{"compound": "Nb at the coincidence interface of Rh(111) with Ta-terminated WC-type TaN(0001)", "system": "one solute atom per 1.00 nm², matched at 16:13 surface cells, rotated by 13.9°, TaN strained by 1.5% and 1.5%", "method": "r²SCAN", "remark": "not checked against measurements; an idealized interface, with no sites tried inside the TaN", "segregation energy from a substitutional site in bulk Rh (negative if bound) (most stable site) [eV]": 0.18}
{"compound": "fcc Rh symmetric tilt Σ5 (210)/[001] GB with Nb solute", "system": "solute at the most compressed Rh site of the GB, 1 atom per 0.81 nm²", "method": "r²SCAN", "remark": "this method missed its lab check", "segregation energy from a substitutional site in bulk Rh (negative if bound) [eV]": -0.10}
{"compound": "Cr at the coincidence interface of Rh(111) with O-terminated α-quartz SiO2(0001)", "system": "one solute atom per 0.81 nm², matched at 13:4 surface cells, rotated by 13.9°, SiO2 strained by -1.5% and -1.5%", "method": "RPBE", "remark": "not checked against measurements; an idealized interface, with no sites tried inside the SiO2", "segregation energy from a substitutional site in bulk Rh (negative if bound) (most stable site) [eV]": -1.88}
{"compound": "Al at the coincidence interface of Rh(111) with two sheets of graphene", "system": "substituting on the most open Rh site, one solute atom per 0.81 nm², matched at 13:16 surface cells, rotated by 13.9°, graphene strained by -1.6% and -1.6%", "method": "r2SCAN+rVV10", "remark": "not checked against measurements; an idealized interface, with no sites tried inside the graphene", "segregation energy from a substitutional site in bulk Rh (negative if bound) [eV]": -0.22}
{"compound": "Sn at the Rh(111)‖3C-SiC(111) coincidence interface, SiC being Si-terminated", "system": "Γ = 1/0.75 atoms/nm², 4:3 interface supercell, twisted by 30°, SiC lattice strained 0.7% and 0.7%", "method": "GGA-PBEsol", "remark": "not checked against measurements; an idealized interface, with no sites tried inside the SiC", "segregation energy from a substitutional site in bulk Rh (negative if bound) (most stable site) [eV]": -0.12}
{"compound": "Ta at the coincidence interface of Rh(111) with N-terminated wurtzite AlN(000-1)", "system": "substituting on the most open Rh site, one solute atom per 0.75 nm², matched at 4:3 surface cells, rotated by 30°, AlN strained by -0.1% and -0.1%", "method": "r²SCAN", "remark": "not checked against measurements; an idealized interface, with no sites tried inside the AlN", "segregation energy from a substitutional site in bulk Rh (negative if bound) [eV]": -0.69}
{"compound": "interfacial Al at coincident Rh(111)/Ti(0001)", "system": "area per solute 1.00 nm², surface cell ratio 16:13, relative rotation 13.9°, residual Ti strain 1.6% / 1.6%", "method": "r²SCAN", "remark": "not checked against measurements; an idealized interface, with no sites tried inside the Ti", "segregation energy from a substitutional site in bulk Rh (negative if bound) (most stable site) [eV]": 0.03}
{"compound": "Co at the coincidence interface of Rh(111) with bcc Ta(110)", "system": "substituting for Rh 1.2 Å from the interface plane, one solute atom per 0.75 nm², matched at 6:5 surface cells, rotated by 19.5°, Ta strained by -0.4% and -2.4%", "method": "r²SCAN", "remark": "not checked against measurements; an idealized interface, with no sites tried inside the Ta", "segregation energy from a substitutional site in bulk Rh (negative if bound) [eV]": 0.12}